Computed values

Crystal & Space group & Case & Functional & Remark & Result \\
\hline
GaP & F-43m & recoiling Ga atom, bonded to 4 P, 144-atom cell at 0 K, kicked along [1 1 0.17], 28° from pointing at a bonded neighbour, on a line that passes 0.5 Å from the Ga atom 3.8 Å ahead, one trajectory after a recoil of 35.7 eV & r2SCAN molecular dynamics & - & kinetic energy of the struck atom (at 652.97 fs) 0.74 eV; kinetic energy of the struck atom (at 976.46 fs) 0.29 eV; kinetic energy of the struck atom (at 1466.91 fs) 0.08 eV \\
Pt on Ni's site in amorphous Ni50Zr50 & - & mean over sites & r2SCAN & not checked against measurements; a learned potential made the glass; only 2 sites gave a value & substitution energy (against bulk Pt and bulk Ni) -1.41 eV \\
aminated m-HfO$_{2}$(001) surface with bridging NH$_{2}$ and bridging OH coverages of 3.8 and 3.8 nm⁻², respectively & - & Si atom (bonded to 4 F, and to O of the surface) of intact adsorbed SiF4, coverage 0.95 per nm² & r2SCAN on r2SCAN+rVV10 geometries & the surface is metastable, as it has a lower form & Bader charge of Si (ground state) 3.27 e; Bader charge of Si (with the core hole, counting its charge) 3.51 e; adsorbate's gain of Bader electrons with the core hole (which overstates the charge transfer) 0.32 \\
amorphous indium gallium zinc oxide with an atomic ratio of In:Ga:Zn = 1:3:2 & - & O atom (of a hydroxyl; neighbours Zn at 2.07 Å (which has 4 O), In at 2.12 Å (5 O); H at 0.974 Å; 0.97 Å from the defect) at interstitial H (charge +1; as a hydroxyl; nearest metals Zn at 2.4 Å, Zn at 2.5 Å, In at 2.6 Å, Ga at 2.6 Å and In at 2.7 Å), 1 eV broadening, energy scale calibrated to ZnO's measured peak & r2SCAN with a full core hole & not checked against measurements; a learned potential made the glass & peak cross-section of the O K-edge absorption (1st of 2 peaks) 1.38 Mb; peak cross-section of the O K-edge absorption (2nd of 2 peaks) 1.31 Mb \\